Calculated properties

Calculations on Cd2SeTe (space group P-4m2) with PBE+D4 (remark: without LO-TO splitting) yield a highest optical phonon frequency at Γ of 171 cm^-1.
With r²SCAN, we obtain for Ba3HgMnO6 (space group R-3c) a magnetic moment of 0.00 μ_B/atom.
With HSE06, we obtain for SrTiO3 (space group P4mm) (+0.8% (001) biaxial strain) (remark: doubtful: it includes the strain energy of another functional's geometry) an elastic strain energy of 1.072 meV atom⁻¹.
Calculations on Ga3PAs2 (space group I-4m2) (with the lattice vectors of Al3PAs2) with PBEsol (remark: doubtful) yield an ε(0) of 15.8.
With LDA, we obtain for RhCo2 (space group P-6m2) an electronic density of states near the Fermi level (within about 0.4 eV) of 1.162 states/eV per atom, a spin polarization near the Fermi level of -25.25 % and a maximum site-projected spin moment of 1.930 Bohr magnetons.
With PET-OMat-S+D3(BJ) (machine-learned potential), we obtain for Mo2SSe3 (space group P-3m1) (+1.6% (0001) biaxial strain) a cell volume per atom of 19.6 Å³/atom.
Calculations on FeCoPd (space group Imm2) with EAM (force field) yield a cell volume per atom of 12.7 Å³/atom.
Calculations on MnFe3B4 (space group Pm) (-2% (001) biaxial strain) with PBEsol yield a cell volume per atom of 7.8 Å³/atom.